compound & case & method & remark & ΔE‡ from the separately adsorbed reactants [eV] \\
\hline
the reaction Ru(cymene)(chd)* + O* → Ru(cyclo[C(CH(CH2)(CH3))CHCHC(CH3)CHCH])(chd)* + OH* on Ru(10-15) precovered with 5.9 O per nm² & 1.69 nm² cell, chd: 1,3-cyclohexadiene, cymene: p-cymene & rev-vdW-DF2 & this method missed its lab check on clean surfaces' barriers; the layer rearranges into a higher form than its reference, and a lower one may exist; an adsorbed state may be short-lived; it may split as it lands; the search may have missed a lower arrangement of the layer & 1.29 \\
reaction MoOF4* + H* → MoOF3* + HF* on the Mo(110) surface & - & r²SCAN+rVV10//rev-vdW-DF2 & the same calculation in rev-vdW-DF2 missed its lab check; the saddle is only one stage's, and another may be higher; DFT didn't follow the whole path & 1.57 \\
reaction CH3NC(CH3)NCH2* + O* → CH3NC(CH3)NCH* + OH* on the Ir(111) surface & - & RPBE//rev-vdW-DF2 & - & 1.32 \\
reaction CH3CH* + O* → CH3C* + OH* on the Rh(211) surface & - & r²SCAN+rVV10//rev-vdW-DF2 & the same calculation in rev-vdW-DF2 missed its lab check; the slab's lower magnetic state isn't used & 1.13 \\